O_i defect in amorphous In-Ga oxide, cation ratio In:Ga = 1:5 by DD-PBE0 (remark: a learned potential made the glass; not checked against measurements, and a related check on crystals missed) → standard deviation over sites of the transition level (0/-2) 0.19 eV
interstitial O in amorphous In-Ga-Zn oxide (In:Ga:Zn = 5:1:6) by DFT-HSE06 (remark: a learned potential made the glass; not checked against measurements, and a related check on crystals missed) → standard deviation over sites of the transition level (0/-2) 0.14 eV, standard deviation over sites of the transition level above valence band (0/-2) 0.13 eV